According to DFT-r2SCAN, MnPd<sub>3</sub> [P4/mmm, #123] has a mass per unit volume of 10.51 g/cm3, a formation energy ΔE<sub>cp</sub> relative to the most competing phases of 33 meV atom⁻¹, an E<sub>coh</sub> of 4.21 eV atom⁻¹ and a density of states at the Fermi level of 0.54 per eV per atom.
At the r2SCAN+rVV10 level, LaAgBi<sub>2</sub> [P4/nmm, #129] shows a mass per unit volume of 9.83 g/cm3, a formation energy ΔE<sub>cp</sub> relative to the most competing phases of -33 meV atom⁻¹, an E<sub>coh</sub> of 3.82 eV atom⁻¹ and a density of states at the Fermi level of 0.31 per eV per atom.